The etch step CH3Cl(g) → CH3 (on 1 O) + Cl (on 3 Y) (CH3Cl breaking its C-Cl bond) on adsorbate-free bixbyite Y₂O₃(111) (in-plane cell area of 1.94 nm²) was studied in RPBE//r2SCAN+rVV10 (remark: not checked against measurements), where its adsorption energy before reaction (negative if bound) equals -0.25 eV and its reaction energy (from the separated reactants to the product) equals -2.19 eV.
Within RPA on r2SCAN's orbitals, an added Ag atom in a-Si₂N₂O (net charge +1, mean of the cells) (remark: not checked against measurements; a learned potential made the glass; the guest binds to a flaw of the glass in some cells; from 1 of 3 cells) is found to have a change from r2SCAN in the barrier to migrate 10 Å from its lowest site of 0.03 eV.
Ca on Hf's site next to W on Hf's site in monoclinic HfO2 (space group P21/c) (charge -2, spin 1, about C1 symmetry, nucleus: Ca with 7 O at 2.20 to 2.42 Å, part of the defect, 3.29 Å from the atom with the most spin) was studied in DFT-HSE06, where its quadrupole coupling eQVzz/h of ⁴³Ca equals -1.87 MHz, its field-gradient asymmetry η equals 0.39, its net spin on the atom (in its Voronoi cell) equals 0.001 electrons and its net s spin on the atom (in its PAW sphere) equals 0.001 electrons.
ML NbOI₂ (NbOI₂ structure) (+4% strain along the metal-oxygen chains with the halogen-bridged axis fixed, relaxed starting from the polar phase) was studied in r2SCAN+rVV10 (remark: not checked against measurements), where its 2D stress along the metal-oxygen chain axis (positive if tensile) equals 2.65 N/m and its 2D stress along the halogen-bridged axis (positive if tensile) equals 0.18 N/m.
An O atom (neighbours Zn at 1.84 Å (which has 4 O), Zn at 1.84 Å (4 O), In at 2.11 Å (4 O); H at 2.26 Å; 2.26 Å from the defect) at an O vacancy with one H 4.1 Å away (charge -1; as H on metal; the missing O was bonded to 1 In and 3 Zn; the metals nearest to the vacant site are In at 1.4 Å, Zn at 1.8 Å, Zn at 2.1 Å, Zn at 2.7 Å and Zn at 3.3 Å) in a-InZnO (In:Zn = 1:3) was studied in HSE06 ΔSCF on r2SCAN geometries (remark: not checked against measurements; a learned potential made the glass; it may ionize in a larger cell; metals trap two of the electrons, and in HSE06 such forms are almost never as stable as charge +1; without the cell's charged background, about 0.2 eV higher per unit of positive charge), where its core-level O 1s binding-energy shift (relative to its element's mean in the defect-free film) equals -1.26 eV.
Within optB88-vdW//rev-vdW-DF2, CHCHC(ads) → CHC(ads) + CH(ads) on Ir(100) (remark: the same calculation in rev-vdW-DF2 missed its lab check) is found to have an activation barrier from the adsorbed reactant of 1.04 eV.
atomic Cl adsorbed on Si-terminated Mo3Si(110) precovered with 7.4 Br per nm² (1.35 nm² cell) was studied in rev-vdW-DF2, where its shortest bond from adsorbate Cl to surface Si equals 2.12 Å.
one iodine atom incorporated on the nickel sublattice of NiSi at 3.3 Å below the Ni/Si-terminated (010) face (lattice constants ordered b < a < c) was studied in r2SCAN+rVV10 on rescaled rev-vdW-DF2 geometries (remark: the same calculation in rev-vdW-DF2 missed its lab check on pure metals; metastable, as a structure with a displaced host atom lies over 1 eV lower), where its substitution energy (I taken from gaseous HI minus ½ H2, Ni returned to ferromagnetic solid Ni) equals 6.42 eV.
MoCl₅(ads) on B-precovered Mo(321) with an B areal density of 16.2 × 10^14 cm⁻² (A = 1.11 nm²) was studied in rev-vdW-DF2 (remark: it may split as it lands; the search may have missed a lower arrangement of the layer), where its net Bader charge on the adsorbate equals -1.25 e, its work function change on adsorption equals 0.73 eV and its highest harmonic wavenumber of the adsorbate equals 342 cm-1.
An O atom (bonded to 3 In and 1 Zn at 1.94 to 2.27 Å) in a-InZnO (In:Zn = 5:1) (quenched sample no. 7, free of defects) was studied in DFT-r2SCAN (remark: such values missed their lab check; a learned potential made the glass), where its quadrupole coupling C_Q of ¹⁷O equals -2.95 MHz and its field-gradient asymmetry η equals 0.40.
Within DFT-HSE06, a Si vacancy with added 3 H near the interface of pseudomorphic Si0.5Ge0.5 on Si(001) (Si side of interface 1, d = 3.4 Å) (remark: one site in one model; this method missed its lab check) is found to have a transition level above valence band of Si0.5Ge0.5 (0/-1) of 0.41 eV.
the reactant adduct in the vapor-phase ligand-exchange step NbF₅ + SiCl(CH₃)₃ → NbClF₄ + SiF(CH₃)₃ (spin singlet) was studied in ωB97M-V//ωB97X-D3(BJ) (remark: not checked against measurements), where its enthalpy at 298 K relative to the separated reactants equals -42.7 kJ/mol.
A Rh dopant on a Mg site (RhMg) in B1 MgO (charge -1, spin 1, about Oh symmetry, nucleus: Rh with 6 O at 2.28 Å, part of the defect and with the most spin) was studied in DFT-HSE06 (remark: transition-metal guests' couplings missed their lab check; the orbital term is left out, and may be large), where its isotropic ¹⁰³Rh hyperfine coupling a equals 70.2 MHz and its axial ¹⁰³Rh hyperfine coupling b (A∥ = a + 2b) equals 0.00 MHz.
A Na dopant on an Al site (NaAl) in wurtzite AlN (space group P6₃mc) (charge +2, spin 1, about C3v symmetry, nucleus: Na with 4 N at 2.21 to 2.28 Å, part of the defect, 2.21 Å from the atom with the most spin) was studied in DFT-HSE06 (remark: the ground state is unsure; may be spin-contaminated; the isotropic part lacks core polarization), where its principal ²³Na hyperfine value (smallest in size) equals 44.6 MHz, its principal ²³Na hyperfine value (middle in size) equals 76.7 MHz and its principal ²³Na hyperfine value (largest in size) equals 76.7 MHz.
A Cl atom (bonded to Nb; Cl-Nb 2.44 Å) of intact adsorbed NbCl5 on clean α-Al₂O₃(0001) surface (adsorbate coverage of 0.73 per nm²) was studied in r2SCAN ΔSCF on r2SCAN+rVV10 geometries (remark: not checked against measurements; at best metastable, as a reacted form is lower), where its initial-state part of the Cl 2p3/2 shift (relative to Cl bonded to Nb in gaseous NbCl5, a mean over 5 such atoms) equals -1.97 eV.
A Pd dopant on a Zn site (PdZn) in wurtzite ZnO (space group P6₃mc) (charge -1, spin 1/2, about Cs symmetry, nucleus: O with 3 Zn at 1.93 Å and 1 Pd at 2.31 Å, 2.31 Å from the atom with the most spin) was studied in DFT-HSE06, where its net p spin on the atom (in its PAW sphere) equals 0.056 electrons.
Within HISS, an O vacancy in amorphous In-Ga-Zn oxide (In:Ga:Zn = 1:3:2) (remark: a learned potential made the glass; not checked against measurements; in r2SCAN it would probably ionise first at some sites; a larger cell would probably lower r2SCAN's barrier at some sites) is found to have a standard deviation over sites of the lowest single-hop barrier (charge 0, the vacancy moves) of 0.58 eV.
Al(CH₃)₃(ads) → Al(CH₃)₂(ads) + CH₃(ads) on Al₃Ta(110) (Al termination, Al precoverage 17.2 nm⁻²) (A = 1.4 nm²) was studied in optB88-vdW//rev-vdW-DF2 (remark: the same calculation in rev-vdW-DF2 missed its lab check on clean surfaces' barriers; the surface itself rearranges), where its activation barrier from the adsorbed reactant equals 0.16 eV, its reverse activation barrier from the separately adsorbed products equals 0.21 eV and its energy of the transition state relative to the gas-phase reactant equals -0.63 eV.
Within r2SCAN ΔSCF on HSE06 geometries, a Si atom (bonded to 4 N at 1.69 to 1.90 Å; 4.9 Å from the defect's centre; 2.4 Å into the amorphous Si3N4 from the interface) at a Si dangling bond (backed by three N) with Al in place of the Si (charge 0; 1.8 Å into the amorphous Si3N4 from the interface) in a stack of SiO₂/Si₃N₄ interface (remark: atoms' shifts narrowly missed their lab check; one small model of the interface; the frozen core made Si's shifts 12% too large in test molecules) is found to have a core-level Si 2p binding-energy shift (relative to the mean line inside the amorphous Si3N4 without the defect) of 0.95 eV.
the reaction AlCl3* → AlCl2* + Cl* on Al/Co-terminated CoAl(110) precovered with 17.6 Co per nm² (0.91 nm² cell) was studied in RPBE//rev-vdW-DF2 (remark: may include the slab's own magnetism; no saddle was found on the path; the clean surface's value is doubtful; further bonds break past the saddle), where its energy of the proposed path's top less that on the clean surface, both relative to the gas equals -0.18 eV.
An ordered monolayer of the carboxylic acid C5H10O2 (R-COOH → RCOO* + ½ H2, R = butyl) on bare CoSi2(111), ending in a Si-Co-Si trilayer (molecular coverage 3.28 nm⁻², 2 per periodic cell) was studied in rev-vdW-DF2 (remark: this kind of calculation missed its lab check), where its monolayer thickness (from the uncoated surface's top atom to the molecules', not counting H) equals 5.4 Å.
Within PBEsol on HSE06 geometries, Nb on Sn's site next to a vacancy of Sn in rutile SnO2 (space group P42/mnm) (charge -2, spin 1/2, about C1 symmetry, nucleus: Sn with 6 O at 1.93 to 2.12 Å, 2.1 Å from the atom with the most spin) (remark: the isotropic part lacks core polarization) is found to have an isotropic ¹¹⁹Sn hyperfine coupling a of 220 MHz and an axial ¹¹⁹Sn hyperfine coupling b (A∥ = a + 2b) of 4.57 MHz.
Within RPBE//r2SCAN+rVV10, the reaction Ga(NH3)* + NH3(g) → Ga(NH3)2* at a top Ga atom (originally bonded to 5 F) on a-GaF₃ (cell area 1.39 nm²) (remark: not checked against measurements; one site of one small amorphous model) is found to have a reaction energy of the ligand's uptake of -0.90 eV.
Pd at a substitutional site (PdGe) in α-Ge (overall spin moment 1 μB when the defect charge is -1, 0 μB when it is -2) was studied in DFT-HSE06 (remark: the spin is unsure; the carrier changes its orbital on the way; from an extrapolated curve; such barriers missed their lab check, and real ones can be far lower), where its classical capture barrier from the configuration-coordinate curves (hole capture at charge -2) equals 0.48 eV.